Computed values

Cl substituting for Si at the coincidence interface of tetragonal WSi<sub>2</sub>(110) with Ti-terminated TiN(111), 0.71 nm² of interface per solute atom, surface cell ratio 4:9, relative rotation 0.2°, residual TiN strain 1.2% / 0.4%
functional: PBEsol
remark: the same calculation in r2SCAN missed its lab check; an idealized interface, with no sites tried inside the TiN; the conductor would break within itself first
effect of solute on work of separation, per solute atom, Rice-Wang (positive = cohesion-enhancing, negative = embrittling), TiN-side fracture surface carrying the solute: -4.33 eV

4-layer stack of BN in Ab Bc Cb Ac stacking, stacking order: bottom → top, anions: uppercase
functional: optB86b-vdW
remark: not checked against measurements
E<sub>VBM</sub> − E<sub>vac</sub> (top side): -6.007 eV
vacuum-aligned CBM (top-side vacuum reference): -1.879 eV

an isolated pair of neutral P and Ti atoms, lowest electronic state found, spin-unrestricted
functional: scalar-relativistic r2SCAN
net unpaired electron count at an internuclear distance of 0.45 Å: 1
net unpaired electron count at an internuclear distance of 0.5 Å: 1
net unpaired electron count at an internuclear distance of 0.7 Å: 3
net unpaired electron count at an internuclear distance of 0.9 Å: 3
net unpaired electron count at an internuclear distance of 1 Å: 3
net unpaired electron count at an internuclear distance of 1.1 Å: 3

diamond cubic Si (space group Fd-3m), Gd on Si's site, charge +1, Gd relaxed off the site
functional: HSE06 (partly with r2SCAN force constants) + T-matrix
remark: not checked against measurements; from a small supercell, whose images affect the defect strongly
resonance frequency for phonon scattering: 1.4 THz